Calculated properties

monoclinic hafnium dioxide, nearest-neighbor W$_{\mathrm{Hf}}$–La$_{\mathrm{Hf}}$ pair, charge 0, spin 1/2, about C1 symmetry, nucleus: Hf with 7 O at 2.04 to 2.39 Å, 3.47 Å from the atom with the most spin by DD-PBE0 on HSE06 geometries (remark: hardly checked against measurements for such a metal; the isotropic part lacks core polarization) => isotropic ¹⁷⁷Hf hyperfine coupling a 6.93 MHz, axial ¹⁷⁷Hf hyperfine coupling b (A∥ = a + 2b) 0.66 MHz